Simulation summary

(001) magnesium oxide surface in Fm-3m, 4.2 Å thick film
functional: DFT-LDA
remark: doubtful: it includes the strain energy of another functional's geometry
γ_surf: 1.23 J/m²
expt.: surface energy 1.15 J/m² (single crystal, (001) face, 298 K, in air, cleavage)

SnSi3CGe3 in Pm
functional: DFT-LDA
E_f: 0.34 eV/atom

rock salt indium nitride in Fm-3m
functional: PET-MAD-S 1.6 (machine-learned potential)
polycrystalline shear modulus in the Voigt-Reuss-Hill approximation: 105.4 GPa
VRH-averaged elastic modulus E: 266.0 GPa
second-order elastic constant C11: 283.9 GPa
second-order elastic constant C12: 136.8 GPa
second-order elastic constant C44: 134.2 GPa
isotropic Poisson ratio (VRH): 0.262

O3-type sodium chromium disulfide, substitutional phosphorus impurity at the sulfur site (P_S), doped with 25% phosphorus
functional: DFT (PBEsol)
remark: doubtful: the moment doesn't fit the electron count, so bands are partly filled on this k-mesh
cell spin magnetic moment: 5.25 Bohr magnetons
maximum local spin moment: 2.849 Bohr magnetons